At the RPBE on rescaled PBEsol geometries level, a free-standing 0.74 nm thick (11-20) film of Co (P63/mmc) (6 atomic layers, 300 K, current along [1-100]) (remark: not checked against measurements) shows a ballistic conductance per width (Fermi level shifted by -0.2 eV) of 7.84 G₀/nm, a ballistic conductance per width (Fermi level shifted by -0.1 eV) of 7.39 G₀/nm, a ballistic conductance per width (Fermi level shifted by +0.1 eV) of 8.01 G₀/nm and a ballistic conductance per width (Fermi level shifted by +0.2 eV) of 8.77 G₀/nm.

According to PBEsol on rescaled r²SCAN geometries, a freestanding 0.21-nm-thick (0001)-oriented thin film of Ru (ruthenium) (P6<sub>3</sub>/mmc, hexagonal) (thickness 1 ML, temperature 300 K, current direction [11-20]) (remark: not checked against measurements) has a ballistic conductance per width of 10.3 G₀/nm, a ballistic conductance per cross-sectional area of 3.77 ×10¹⁵ S/m², a ratio to the bulk's ballistic conductance per area of 2.56, a ratio to the bulk's conductivity (at the same constant relaxation time) of 2.74 and a share of the ballistic conductance in the majority spin channel of 42 %.

According to PBEsol on rescaled r²SCAN geometries, a freestanding 0.67-nm-thick (110)-oriented thin film of Rh (rhodium) (Fm-3m, cubic) (slab of 5 atomic layers, ordered F adlayer (9.8 atoms/nm²) on the top surface, 300 K, transport along [001]) (remark: not checked against measurements; functionals differ widely on its moments) has a ballistic conductance per width of 8.88 G₀/nm, a ballistic conductance per cross-sectional area of 1.03 ×10¹⁵ S/m², a ratio to the bulk's ballistic conductance per area of 0.430, a ratio to the bulk's conductivity (at the same constant relaxation time) of 0.170 and a ratio to the clean film's ballistic conductance (along the same crystal direction) of 0.653.

According to RPBE on rescaled r²SCAN geometries, a freestanding 0.84-nm-thick (001)-oriented thin film of NiSi (nickel monosilicide) (Pnma, orthorhombic) (conduction along [010] at 300 K, slab of 12 atomic layers cleaved to leave Si 0.59 Å above the underlying Ni plane on each face, ordered array of 5.9 H adatoms per nm² on the upper face) (remark: not checked against measurements) has a ballistic conductance per width of 5.98 G₀/nm, a ballistic conductance per cross-sectional area of 0.546 ×10¹⁵ S/m², a ratio to the bulk's ballistic conductance per area of 0.969 and a ratio to the bulk's conductivity (at the same constant relaxation time) of 0.710.

At the r2SCAN level, a freestanding 0.69-nm-thick (100)-oriented thin film of ZrN (zirconium nitride) (Fm-3m, cubic) (3-layer slab at 300 K, current in the [011] direction) (remark: not checked against measurements) shows a ballistic conductance per width (Fermi level shifted by -0.2 eV) of 7.46 G₀/nm, a ballistic conductance per width (Fermi level shifted by -0.1 eV) of 8.18 G₀/nm, a ballistic conductance per width (Fermi level shifted by +0.1 eV) of 8.78 G₀/nm and a ballistic conductance per width (Fermi level shifted by +0.2 eV) of 8.80 G₀/nm.

According to PBEsol on rescaled r²SCAN geometries, a freestanding 1.11-nm-thick (111)-oriented thin film of Ir (iridium) (Fm-3m, cubic) (5-layer slab at 300 K, current in the [10-1] direction) (remark: not checked against measurements) has a ballistic conductance per width (Fermi level shifted by -0.2 eV) of 27.2 G₀/nm, a ballistic conductance per width (Fermi level shifted by -0.1 eV) of 27.9 G₀/nm, a ballistic conductance per width (Fermi level shifted by +0.1 eV) of 25.9 G₀/nm and a ballistic conductance per width (Fermi level shifted by +0.2 eV) of 24.2 G₀/nm.

According to PBEsol on rescaled r²SCAN geometries, a free-standing 1.13 nm thick (11-20) film of MoP (P-6m2) (7 atomic layers, 300 K, current along [1-100]) (remark: not checked against measurements; functionals differ widely on its moments; very sensitive to the Fermi level) has a ballistic conductance per width of 3.29 G₀/nm, a ballistic conductance per cross-sectional area of 0.227 ×10¹⁵ S/m², a ratio to the bulk's ballistic conductance per area of 0.366 and a ratio to the bulk's conductivity (at the same constant relaxation time) of 0.122.

According to r2SCAN, a freestanding 0.76-nm-thick (111)-oriented thin film of RuSi (ruthenium monosilicide) (Pm-3m, cubic) (9 atomic planes, both outermost planes Si, [1-21] transport at 300 K) (remark: not checked against measurements) has a ballistic conductance per width of 6.47 G₀/nm, a ballistic conductance per cross-sectional area of 0.662 ×10¹⁵ S/m², a ratio to the bulk's ballistic conductance per area of 1.53 and a ratio to the bulk's conductivity (at the same constant relaxation time) of 0.856.

According to r2SCAN, a freestanding 0.63-nm-thick (110)-oriented thin film of RuAl (ruthenium aluminide) (Pm-3m, cubic) (3-layer slab at 300 K, current in the [001] direction) (remark: not checked against measurements) has a ballistic conductance per width (Fermi level shifted by -0.2 eV) of 8.88 G₀/nm, a ballistic conductance per width (Fermi level shifted by -0.1 eV) of 8.09 G₀/nm, a ballistic conductance per width (Fermi level shifted by +0.1 eV) of 8.94 G₀/nm and a ballistic conductance per width (Fermi level shifted by +0.2 eV) of 7.39 G₀/nm.

At the r2SCAN level, a freestanding 1.84-nm-thick (111)-oriented thin film of CoSi<sub>2</sub> (cobalt disilicide) (Fm-3m, cubic) (conduction along [1-21] at 300 K, slab of 18 atomic layers cleaved to leave Si 0.77 Å above the underlying Co plane on each face, ordered array of 8.2 N adatoms per nm² on the upper face) (remark: not checked against measurements; the adsorbed layer is unstable against desorbing as molecules) shows a ballistic conductance per width of 15.6 G₀/nm, a ballistic conductance per cross-sectional area of 0.659 ×10¹⁵ S/m², a ratio to the bulk's ballistic conductance per area of 0.811, a ratio to the bulk's conductivity (at the same constant relaxation time) of 0.639 and a ratio to the clean film's ballistic conductance (along the same crystal direction) of 0.810.

At the r2SCAN level, a freestanding 0.61-nm-thick (100)-oriented thin film of Al<sub>3</sub>Sc (scandium trialuminide) (Pm-3m, cubic) (3-atomic-layer slab, Al termination on both surfaces, ordered H overlayer adsorbed on the upper one at a coverage of 6 atoms/nm², 300 K, current ∥ [011]) (remark: not checked against measurements) shows a ballistic conductance per width (Fermi level shifted by -0.2 eV) of 5.48 G₀/nm, a ballistic conductance per width (Fermi level shifted by -0.1 eV) of 5.35 G₀/nm, a ballistic conductance per width (Fermi level shifted by +0.1 eV) of 5.28 G₀/nm and a ballistic conductance per width (Fermi level shifted by +0.2 eV) of 4.80 G₀/nm.

According to r2SCAN, a freestanding 1.24-nm-thick (110)-oriented thin film of CoSi (cobalt monosilicide) (P2<sub>1</sub>3, cubic) (24 atomic layers thick, Si termination on both surfaces, each cut 0.58 Å above the underlying Co/Si plane, T = 300 K, I ∥ [001]) (remark: not checked against measurements; magnetic here, unlike the bulk, perhaps spuriously; functionals differ widely on its moments) has a ballistic conductance per width of 2.50 G₀/nm, a ballistic conductance per cross-sectional area of 0.156 ×10¹⁵ S/m², a ratio to the bulk's ballistic conductance per area of 2.38, a ratio to the bulk's conductivity (at the same constant relaxation time) of 2.80 and a share of the ballistic conductance in the majority spin channel of 58 %.

At the PBEsol on rescaled r²SCAN geometries level, a freestanding 1.09-nm-thick (112)-oriented thin film of NbP (niobium phosphide) (I4<sub>1</sub>md, tetragonal) (10-atomic-layer slab, asymmetrically terminated, topmost layer Nb, 300 K, J ∥ [1-10]) (remark: not checked against measurements; functionals differ widely on its moments) shows a ballistic conductance per width of 3.69 G₀/nm, a ballistic conductance per cross-sectional area of 0.264 ×10¹⁵ S/m², a ratio to the bulk's ballistic conductance per area of 3.66 and a ratio to the bulk's conductivity (at the same constant relaxation time) of 1.78.

According to RPBE on rescaled r²SCAN geometries, a freestanding 3.01-nm-thick (111)-oriented thin film of RhAl (rhodium aluminide) (Pm-3m, cubic) (35 atomic planes, both outermost planes Al, [1-21] transport at 300 K) (remark: not checked against measurements) has a ballistic conductance per width (Fermi level shifted by -0.2 eV) of 14.7 G₀/nm, a ballistic conductance per width (Fermi level shifted by -0.1 eV) of 16.0 G₀/nm, a ballistic conductance per width (Fermi level shifted by +0.1 eV) of 15.0 G₀/nm and a ballistic conductance per width (Fermi level shifted by +0.2 eV) of 16.7 G₀/nm.

According to RPBE on rescaled PBEsol geometries, a free-standing 4.98 nm thick (111) film of Pt (Fm-3m) (22 atomic layers, 300 K, current along [10-1]) (remark: not checked against measurements) has a ballistic conductance per width of 115 G₀/nm, a ballistic conductance per cross-sectional area of 1.76 ×10¹⁵ S/m², a ratio to the bulk's ballistic conductance per area of 0.874 and a ratio to the bulk's conductivity (at the same constant relaxation time) of 0.724.

At the PBEsol on rescaled r²SCAN geometries level, a freestanding 4.02-nm-thick (100)-oriented thin film of TiN (titanium nitride) (Fm-3m, cubic) (19-layer slab at 300 K, current in the [011] direction) (remark: not checked against measurements) shows a ballistic conductance per width of 62.9 G₀/nm, a ballistic conductance per cross-sectional area of 1.22 ×10¹⁵ S/m², a ratio to the bulk's ballistic conductance per area of 0.961 and a ratio to the bulk's conductivity (at the same constant relaxation time) of 0.914.